r2SCAN+rVV10 gives Ir adatom on a free-standing 1T-PtSe2 monolayer containing a single top-layer Se vacancy (adsorbed from above) (remark: this method missed its lab check) a Δz from the sheet mid-plane (positive upward) of 1.30 Å.

r2SCAN+rVV10 gives single Al atom on suspended single-layer InSe with one V_Se in the top face (transition-state structure for through-plane migration across the sheet) a Δz from the sheet mid-plane (positive upward) of -1.74 Å, a net Bader charge of Al of 1.30 e, a local magnetic moment on the Al atom from Hirshfeld partitioning of 0.02 μB, a total spin magnetic moment of 1 μB, a distance of closest approach between Al and Se atoms of 2.38 Å and a distance of closest approach between Al and In atoms of 2.73 Å.

r2SCAN+rVV10 gives single Sc atom on freestanding 1H-WS2 monolayer with one S vacancy in the top S layer (adsorbed from above) (remark: this method missed its lab check) a Δz from the sheet mid-plane (positive upward) of 2.13 Å.

r2SCAN+rVV10 gives single Nb atom on freestanding 1H-WSe2 monolayer with one Se vacancy in the top Se layer (adsorption minimum, atom coming from beneath the sheet) (remark: this method missed its lab check) a Δz from the sheet mid-plane (positive upward) of -1.60 Å.

r2SCAN+rVV10 gives one Li atom on free-standing monolayer 1H-MoS2 with one S vacancy in the top face, under 2% biaxial tensile strain (transition-state structure for through-plane migration across the sheet) a Δz from the sheet mid-plane (positive upward) of -0.02 Å, a net Bader charge of Li of 0.80 e, a local magnetic moment on the Li atom from Hirshfeld partitioning of 0.08 μB, a total spin magnetic moment of 3 μB, a distance of closest approach between Li and Mo atoms of 2.21 Å and a distance of closest approach between Li and S atoms of 2.29 Å.

rev-vdW-DF2 predicts that single K atom on freestanding 1H-TaS2 monolayer with one S vacancy in the top S layer (transition-state structure for through-plane migration across the sheet) has a Δz from the sheet mid-plane (positive upward) of -0.29 Å, a net Bader charge of K of 0.71 e, a local magnetic moment on the K atom from Hirshfeld partitioning of 0.00 μB, a total spin magnetic moment of 0 μB, a distance of closest approach between K and S atoms of 2.70 Å and a distance of closest approach between K and Ta atoms of 3.22 Å.

r2SCAN+rVV10 gives one Na atom on free-standing monolayer 1H-WS2 with one S vacancy in the upper face (where it lands from above) (remark: this method missed its lab check) a Δz from the sheet mid-plane (positive upward) of 2.79 Å.

r2SCAN+rVV10 predicts that Bi adatom on a free-standing 1T-HfSe2 monolayer containing a single top-layer Se vacancy (adsorbed from above) (remark: this method missed its lab check) has a Δz from the sheet mid-plane (positive upward) of 2.13 Å.

r2SCAN+rVV10 predicts that one Zn atom on a free-standing h-BN sheet, one layer thick, with a 21.8° grain boundary built from 5-7 dislocation cores with B-B bonds (adsorption minimum, atom coming from beneath the sheet) (remark: this method missed its lab check) has a Δz from the sheet mid-plane (positive upward) of -3.06 Å.

r2SCAN+rVV10 gives one Hf atom on free-standing monolayer 1H-MoS2 with O in place of one S of the upper face (where it lands from above) (remark: this method missed its lab check) a Δz from the sheet mid-plane (positive upward) of 2.24 Å.

r2SCAN+rVV10 predicts that one Rh atom on a free-standing h-BN sheet, one layer thick, with a 21.8° grain boundary built from 5-7 dislocation cores with N-N bonds (adsorption minimum, atom coming from beneath the sheet) (remark: this method missed its lab check) has a Δz from the sheet mid-plane (positive upward) of -1.98 Å.

r2SCAN+rVV10 predicts that one Mn atom on free-standing monolayer 1T-SnS2 with one S vacancy in the upper face (at the transition state for passing through) has a Δz from the sheet mid-plane (positive upward) of -0.52 Å, a net Bader charge of Mn of 1.05 e, a local magnetic moment on the Mn atom from Hirshfeld partitioning of 3.18 μB, a total spin magnetic moment of 3 μB, a distance of closest approach between Mn and S atoms of 2.27 Å and a distance of closest approach between Mn and Sn atoms of 2.62 Å.